DFT results

| Compound | Symmetry | System | Functional | Remark | Result | experiment |
|---|---|---|---|---|---|---|
| Ir4ZnB3 | Pmmm, No. 47 | - | r2SCAN | - | magnetization M 0.00 Bohr magnetons per atom | - |
| Li2AuGe | F-43m, No. 216 | - | PBE | - | ΔE_f -0.49 eV atom⁻¹ | - |
| RbGe2F5 | Ima2 | - | HSE06 | - | calculated band gap E_g 4.95 eV | - |
| PdPtGe | Pnma, No. 62 | - | r2SCAN | - | magnetization M 0.00 Bohr magnetons per atom | - |
| antifluorite Li2Po | - | - | r2SCAN | - | magnetization M 0.00 Bohr magnetons per atom | - |
| PtIn6Ga2O8 | Fm-3m, No. 225 | - | r2SCAN | - | calculated direct band gap 1.01 eV | - |
| Os-doped Mo Σ3(112) grain boundary | - | - | PBE | - | grain boundary energy 0.268 J/m²; solute embrittlement potency (EP) -0.046 eV per solute; segregation energy of the least favorably bound solute -0.491 eV; grain boundary expansion 0.685 Å | - |
| Si: silicon with 1 B added and 3 Si removed, structure f8b900 | - | - | Our DFT code (PBEsol) | - | relative energy (starting structure = 0) -1.61 eV | - |
| WS2 grown in a hydrogen ambient (10^−3.5 bar, 800 °C, anion share 0.7) with Ta at a doping level of 10^20.7 cm⁻³ and given a post-growth anneal at 425 °C | - | - | VASP (PBEsol) | hydrogen from H2 or its compound with the anion, whichever gives it the lower chemical potential; an upper limit | log10 of the compensating charge concentration in cm⁻³ 12 | - |
| YCu2TlP2 | P-3m1 | - | r2SCAN | - | magnetization M 0.00 Bohr magnetons per atom | - |
| K2PbCl6 | P-31m, No. 162 | (0001)-oriented surface | r2SCAN+rVV10 | - | surface energy 0.05 J/m² | - |
| NiPtSb2 | P-3m1, No. 164 | - | r2SCAN | - | calculated density 10.89 g/cc; decomposition energy ΔE_d (compound minus competing phases) 43 meV/atom; crystal binding energy relative to isolated atoms 4.21 eV atom⁻¹; DOS at E_F 0.56 per eV per atom | - |
| AlN: AlN with 1 C and 2 O added, and 2 N removed, structure aca7c9 | - | - | Our DFT code (PBEsol) | - | relative energy (starting structure = 0) -1.54 eV | - |
| LiMgRhSn | F-43m, No. 216 | (111)-oriented surface | r2SCAN | - | surface energy 0.93 J/m² | - |
| Ca2Ir | I4/mcm, No. 140 | - | PBE | - | magnetization M 0.00 Bohr magnetons per atom | - |
| ZrNiSn half-Heusler | - | - | r2SCAN+rVV10 | - | calculated density 7.88 g/cc; decomposition energy ΔE_d (compound minus competing phases) -191 meV/atom; crystal binding energy relative to isolated atoms 5.56 eV atom⁻¹ | density = 7.81 g/cm³ (MgAgAs type, X-ray density, X-ray powder diffraction) |
| Mg5Ni3Si4 | Pm, No. 6 | - | LDA | - | magnetization M 0.00 Bohr magnetons per atom | - |
| KAg2Si2 | I4/mmm, No. 139 | (101)-oriented surface | PBE | - | surface energy 0.43 J/m² | - |
| Cs2ZnH4 | P-3m1 | - | r2SCAN+rVV10 | - | ΔE_f -0.31 eV atom⁻¹ | - |
| Nd2GaAlO6 | P21/c | - | r2SCAN | - | shear modulus of elasticity 104 GPa; modulus of elasticity 264 GPa | - |
| K2Be3Te4 | C222 | - | HSE06 | - | calculated direct band gap 2.80 eV | - |
| Ba2Pd2In | C2/c | - | r2SCAN | - | calculated density 7.08 g/cc; decomposition energy ΔE_d (compound minus competing phases) -9 meV/atom; crystal binding energy relative to isolated atoms 3.59 eV atom⁻¹; DOS at E_F 0.31 per eV per atom | - |
| SnO grown in a hydrogen ambient (10^−2 bar, 300 °C, anion share 1) with Na at a doping level of 10^18.5 cm⁻³ and given a post-growth anneal at 250 °C | - | - | VASP (PBEsol) | hydrogen from H2 or its compound with the anion, whichever gives it the lower chemical potential | log₁₀(p/cm⁻³) 19.36; μ − μ_sat 0.0749 eV | - |
| LaAlF6 | C2/m, No. 12 | - | r2SCAN+rVV10 | - | ΔE_f -4.09 eV atom⁻¹ | - |